First-principles data

At the PET-OMat-S (machine-learned potential) level, Mn6O (space group P-31m) (remark: doubtful: it relaxed to a cell whose proportions differ from the given one's by over 8%) shows a lowest zone-center optical phonon frequency (negative if imaginary) of 97.28 cm⁻¹.
At the DFT (r2SCAN) level, CaAu2 (space group P6/mmm) shows an E_form of -0.75 eV per atom.
According to DFT (PBEsol), Ge2N2O (space group Cmc21) has a maximum distance from Ge to its first-shell neighbors of 1.836 Å.
According to hybrid DFT (HSE06), AlNiLa2O6 (space group R-3) (ferromagnetic configuration) has a net magnetic moment μ of 0.10 Bohr magnetons per atom.
Experimentally, GeO2 (rutile, P42/mnm) has a band gap of 4.68 eV. At the hybrid DFT (HSE06) level, beta-quartz GeO2 shows a calculated lowest direct band-gap energy E_dir of 5.351 eV.
At the hybrid DFT (HSE06) level, Al3P2As (space group C2/m) (Immm configuration) shows a calculated band gap Eg of 0.00 eV.
According to DFT (PBEsol), Ag3CoSc4 (space group P4/mmm) ([001] axis strained by +3.6%, remaining dimensions unchanged) has an electronic DOS in a window of about ±0.2 eV centered on the Fermi energy of 0.889 states/eV per atom, a spin polarisation near the Fermi level of -1.67 %, a largest atomic spin magnetic moment of 0.696 μB, a magnetocrystalline anisotropy energy E_MCA (positive favors an easy axis) of -0.003 meV atom⁻¹, a magnetocrystalline anisotropy energy per unit volume (positive values favor an easy axis) of -0.024 MJ/m³ and a M_orb for the most magnetic atomic species of 0.042 μB.
At the PET-MAD-S 1.6+D3(BJ) (machine-learned potential) level, C2H8AtN (space group C2/m) (remark: doubtful: it relaxed to a cell whose proportions differ from the given one's by over 8%) shows a V/N of 11.8 Å3/atom.
At the DFT (r2SCAN) level, La2LuNiAl3Ge2 (space group Amm2) shows an a of 4.183 Å, a b lattice parameter of 12.94 Å, a c-axis lattice parameter of 6.978 Å, a ρ of 6.489 g/cm³, an average nearest-neighbor distance of 2.723 Å and a minimum distance from Ni to its nearest neighbors of 2.606 Å.
At the hybrid DFT (HSE06) level, Ni7Mn (space group Fm-3m) (at p = 8 GPa) shows a net magnetic moment μ of 1.16 Bohr magnetons per atom.
At the DFT (PBEsol) level, U2O2Te (space group I4/mmm) shows a largest atomic spin magnetic moment of 2.038 μB.
At the DFT (r2SCAN) level, AuAgPt2W2 (space group Imma) shows a V/N of 16.1 Å3/atom.